Computed values

Formula  Symmetry  System  Theory  Result
LaIr₃Pt₂  #191  -  r²SCAN  volume 18.1 Å³ per atom
LaCoSb2  P4/nmm  -  r²SCAN  density 7.42 g/cm³
β-manganese dioxide  #136  element: Mn  r²SCAN+U+V  mean U by linear response in r2SCAN 7.43 eV; mean V to the ligands by linear response in r2SCAN 1.43 eV
LiMgAlAs2  P-4m2  -  r²SCAN+rVV10  formation energy -0.65 eV per atom
RbBeAuS₂  #66  -  HSEsol  volume 22.4 Å³ per atom
YB2C2  P4/mbm  compare: mixture  BEEF-vdW  formation energy in BEEF-vdW -0.448 eV per atom; spread of the formation energy over BEEF-vdW's ensemble 0.121 eV per atom; spread of the energy above the mixture of its competing phases 39 meV per atom; share of the ensemble in which it lies below the mixture of its competing phases 67 %
GaMoI₂Br₄  #51  -  r²SCAN+U+rVV10  volume 32.2 Å³ per atom
lithium metaarsenate  #70  -  r²SCANh  magnetic moment 0.00 μB per atom